First-principles data

Si(100)-(2×1) with 0.5 ML OH and 0.5 ML H (one of each on every dimer, OH all on one side of the row), band of the antisymmetric C-H stretch of CH2 bonded to C and N (the lower in wavenumber of 2 such; one mode per cell) at the reacting site after the step O-H* + Hf(NEtMe)4 → O-Hf(NEtMe)3* + HNEtMe, 1.2 nm² surface cell
functional: GGA-PBEsol
remark: not checked against measurements; the product may have lower forms
surface-normal component of the infrared intensity per cell: 35 km/mol

a-SiO2 (4.1 OH/nm²), band of the Si-H stretch of SiH3 bonded to O (the lower in wavenumber of 2 such; one mode per cell) at the reacting site before the step O-H* + O-SiH3* → (O)2SiH2* + H2 (earlier: SiH3(NiPr2) binds at O-H and loses NiPr2 as HNiPr2), 1.5 nm² surface cell
functional: GGA-PBEsol
remark: not checked against measurements; one small patch, and a learned potential made the glass
surface-normal component of the infrared intensity per cell: 1.3 km/mol